Calculated properties

compound & case & functional & remark & result \\
\hline
amorphous InGaZnO_x (In/Ga/Zn molar ratio 1/1/4) & Zn atom (bonded to 4 O; to 5 O without the defect; 3.60 Å from the defect) at interstitial H (charge -1; as H on metal; nearest metals Zn at 1.6 Å, Zn at 1.7 Å, Ga at 3.0 Å, Ga at 3.1 Å and Zn at 3.6 Å) & HSE06 on r2SCAN geometries & such values missed their lab check; a learned potential made the glass; usually not the lowest form at this charge & quadrupole coupling C_Q of ⁶⁷Zn 23.1 MHz \\
unsupported 6-cation-layer HfO2 (001) slab cleaved from the antipolar Pbca phase & planes indexed in a 10.0 Å × 5.2 Å × 5.0 Å cell, no surface passivation, 2 substitutional Al (Hf site, top cation layer) and 1 vacant O site per 52 Å² cell & PBEsol on r2SCAN+rVV10 geometries & not checked against measurements & solution energy (taking up corundum and giving off monoclinic HfO2) 0.123 eV per Al; change on doping in the vacuum-level step (face near the dopants minus far face) -0.82 eV \\
non-crystalline In-Zn oxide of metal composition In:Zn = 5:1 & O atom (bonded to 4 In at 2.09 to 2.51 Å), no defects, quench #6 & r2SCAN meta-GGA & such values missed their lab check; a learned potential made the glass & quadrupole coupling C_Q of ¹⁷O -3.16 MHz; field-gradient asymmetry η 0.33 \\
aqueous reduction [CrF3(H2O)3] + e⁻ → [CrF3(H2O)2]⁻ + H2O & - & ωB97M-V/SMD//B3LYP-D4 with no outer waters and a literature proton hydration energy & this method missed its lab check; the method's mean absolute error on like measurements is 0.49 V; a structure keeps a stray imaginary mode & standard reduction potential vs SHE -0.71 V \\
Ti replacing Al at the Σ7 (321) symmetric tilt boundary about [-111] in CsCl-type NiAl & 1 solute atom per 0.92 nm² & r2SCAN meta-GGA & not checked against measurements & Rice-Wang change in the work of separation per solute atom (negative if embrittling) (solute at its most stable site on either fracture surface) 0.12 eV; change in the work of separation per area (solute at its most stable site on either fracture surface) 0.02 J/m²; free-surface segregation energy from a substitutional site in bulk NiAl (negative if bound) (solute at its most stable site on either fracture surface) -0.24 eV \\
gas-phase abstraction from W(CH3)6 by CH3 to form W(CH2)(CH3)5 and CH4 & - & PBE0-D3(BJ)//ωB97X-D3(BJ) & the same calculation in ωB97M-V missed its lab check on transition metals' reaction enthalpies; a species has a lower, rearranged form & reaction enthalpy at 298 K -35.2 kJ/mol \\
gaseous SnF4(AsH3) & name: (arsine)tetrafluorotin & binary-encounter-Bethe (BEB) theory on G0W0 levels//ωB97X-D3(BJ) & not checked against measurements & electron-impact ionization rate coefficient (Maxwellian electrons, kT = 2 eV) 6.8e-17 m³/s; electron-impact ionization rate coefficient (Maxwellian electrons, kT = 3 eV) 9.3e-16 m³/s; electron-impact ionization rate coefficient (Maxwellian electrons, kT = 5 eV) 9.1e-15 m³/s; electron-impact ionization rate coefficient (Maxwellian electrons, kT = 10 eV) 6.3e-14 m³/s \\
Zr-doped 2H-MoS2 (P63/mmc) with 2% of Mo sites substituted (3.7×10²⁰ cm⁻³) & neutral dopants periodically arranged in the layered bulk, cell fixed to the undoped r2SCAN+rVV10 one, spin-orbit interaction omitted & LAK on r2SCAN+rVV10 geometries & not checked against measurements; its carriers just fill a band of the ordered array, and might be free in a random alloy & shift of the valence band edge on doping (aligned at the host's cores) 0.089 eV; spectral weight kept by the valence band edge 86 %; share of the valence band edge on Zr 2.6 %; shift of the conduction band edge on doping (aligned at the host's cores) 0.023 eV; spectral weight kept by the conduction band edge 97 %; share of the conduction band edge on Zr 0.1 % \\